{"formula": "Ba2NiMnO6", "sg": "R-3m", "xc": "r²SCAN", "formation energy [eV per atom]": -2.22}
{"formula": "RuFeSr2O6", "sg": "C2/m, No. 12", "xc": "PBE+U", "formation energy [eV per atom]": -2.23}
{"formula": "Li3LaI6", "sg": "Amm2", "xc": "r2SCAN+rVV10", "formation energy [eV per atom]": -1.47}
{"formula": "WSm2SiO8", "sg": "I-4m2, No. 119", "xc": "r²SCAN", "formation energy [eV per atom]": -3.16}
{"formula": "NiLiF3", "sg": "Pnma, No. 62", "xc": "LDA", "formation energy [eV per atom]": -2.30}
{"formula": "VTa4B5", "sg": "Cmcm, No. 63", "case": "non-spin-polarized", "xc": "GGA-PBE", "formation energy [eV per atom]": -0.81}
{"formula": "KCd4As3", "sg": "R-3m", "xc": "r2SCAN+rVV10", "formation energy [eV per atom]": -0.34}
{"formula": "TcMnCl6", "sg": "R3, No. 146", "xc": "r2SCAN+rVV10", "formation energy [eV per atom]": -1.31}
{"formula": "FeOHBr", "sg": "C2/m, No. 12", "xc": "r2SCAN+U+rVV10", "formation energy [eV per atom]": -1.14}
{"formula": "Hg2EuNa2", "sg": "P-3m1, No. 164", "xc": "GGA-PBE", "formation energy [eV per atom]": -0.27}
{"formula": "CsScCl3", "sg": "P63/mmc", "xc": "HSEsol", "formation energy [eV per atom]": -2.20}
{"formula": "CrVO4", "sg": "Cmmm", "xc": "GGA-PBE", "formation energy [eV per atom]": -2.14}
{"formula": "NaK2BF6", "sg": "Fm-3m, No. 225", "xc": "r²SCAN", "formation energy [eV per atom]": -2.85}
{"formula": "YKCs2Cl6", "sg": "Fm-3m, No. 225", "xc": "GGA-PBE", "formation energy [eV per atom]": -2.21}
{"formula": "CrBiO3", "sg": "C2, No. 5", "xc": "r2SCAN+U", "formation energy [eV per atom]": -1.62}
{"formula": "KSrNb2O6", "sg": "P4/mmm", "xc": "r²SCAN", "formation energy [eV per atom]": -2.98}
{"formula": "Pb2CdGd2", "sg": "P4/mbm, No. 127", "xc": "r²SCAN", "formation energy [eV per atom]": -0.49}
{"formula": "RbBaGdH6", "sg": "P-3", "xc": "r²SCAN", "formation energy [eV per atom]": -0.41}
{"formula": "Cu5Ir4Ta", "sg": "P4/mmm, No. 123", "xc": "GGA-PBE", "formation energy [eV per atom]": -0.23}
{"formula": "Fe7Ta6 μ phase", "xc": "r²SCAN", "formation energy [eV per atom]": -0.09}
{"formula": "Li2AgAs", "sg": "Cmcm", "xc": "r2SCAN+rVV10", "formation energy [eV per atom]": -0.51}
{"formula": "Ni2UGe2", "sg": "I4/mmm, No. 139", "xc": "GGA-PBEsol", "formation energy [eV per atom]": -0.39}
{"formula": "SnNi2Y", "sg": "P63/mmc, No. 194", "xc": "r²SCAN", "formation energy [eV per atom]": -0.51}
{"formula": "BiO2", "sg": "I41/amd, No. 141", "xc": "r2SCAN+D4", "formation energy [eV per atom]": -0.92}
{"formula": "NiHfBC", "sg": "Cmcm, No. 63", "xc": "r²SCAN", "formation energy [eV per atom]": -0.48}
{"formula": "TcLi3O5", "sg": "Cc, No. 9", "xc": "r²SCAN", "formation energy [eV per atom]": -1.88}
{"formula": "TcTaTi", "sg": "P3m1, No. 156", "xc": "r²SCAN", "formation energy [eV per atom]": -0.32}
{"formula": "VCuO2", "sg": "R-3m, No. 166", "xc": "r²SCAN", "formation energy [eV per atom]": -1.86}
{"formula": "BiYS3", "sg": "Pnma, No. 62", "xc": "r2SCAN+rVV10", "formation energy [eV per atom]": -1.44}
{"formula": "PtV6Si", "sg": "Pm-3, No. 200", "xc": "r²SCAN", "formation energy [eV per atom]": -0.48}
{"formula": "C4H2O2SCl2", "sg": "C2/c, No. 15", "xc": "r2SCAN+D4", "formation energy [eV per atom]": -0.20}
{"formula": "PbRb", "sg": "I41/acd, No. 142", "xc": "r2SCAN+rVV10", "formation energy [eV per atom]": -0.35}